Formula, Space group, System, Functional, Remark, Result
Y3In2N5, "R-3m, No. 166", "(11-20) surface, 6.9 Å film", DFT-LDA, doubtful: it includes the strain energy of another functional's geometry, specific surface energy 2.1 J m⁻²
sodium tetrachlorobismuthate (NaBiCl4), "C2/m, No. 12", -, r²SCAN, doubtful, mh* (harmonic average over directions) 2.181 m_0
LaPdCu4, "R3m, No. 160", "gold dopant on a palladium site, 1 in 4", PET-OMat-S (machine-learned potential), -, substitution energy E_sub 0.4 eV
wurtzite gallium nitride, "P6_3mc, No. 186", "neutral missing gallium atom, 36-atom cell", GGA-PBEsol, -, average outward displacement of the defect's nearest neighbors 0.186 angstrom; largest displacement of a host atom 0.198 angstrom